At the r2SCAN meta-GGA level, Mn2Fe5Al (I4/mmm) shows a magnetization M of 1.6 μB per atom.